r²SCAN+rVV10 run on a single Ti adatom on bare α-Al2O3(0001) finished: nearest-neighbour distance to O at the saddle point for the most facile hop = 2.04 angstrom, adatom height at the transition state of the easiest hop, relative to the clean surface's outermost atom = 1.45 angstrom, QTAIM (Bader) charge at the saddle point of the lowest-barrier hop = 0.99 e, magnitude of the adatom's Hirshfeld spin moment at the transition state of the lowest-barrier hop = 1.97 μ_B
r²SCAN+rVV10 run on In₁ on bare anatase TiO2(101) finished: nearest-neighbour distance to O at the saddle point for the most facile hop = 2.19 angstrom, adatom height at the transition state of the easiest hop, relative to the clean surface's outermost atom = 1.68 angstrom, QTAIM (Bader) charge at the saddle point of the lowest-barrier hop = 0.80 e, magnitude of the adatom's Hirshfeld spin moment at the transition state of the lowest-barrier hop = 0.00 μ_B